Formula & Space group & Method & Formation energy from the elements [eV per atom] \\
\hline
MgNi$_2$Pt$_9$Zn$_4$ & Pmmm & DFT-r2SCAN & -0.48 \\
KIrTe$_2$ & R$\bar{3}$m & r²SCAN+rVV10 & -0.62 \\
ThAgAsO & R-3m & DFT-r2SCAN & -1.93 \\
ZnSi$_3$C$_2$N$_2$ & P$\bar{4}$m2 & DFT-r2SCAN & -0.57 \\